Simulation summary

r²SCAN run on Al2WO6 (P42/mnm), O 1s core level, reference: IrO2, in space group 136 finished: electron binding energy with the valence band edge Ev taken as zero = 528.90 eV, core-electron binding energy shift (ΔCEBE) = -1.10 eV, ΔBE (initial-state contribution) = -2.89 eV, BE shift due to core-hole screening = 1.79 eV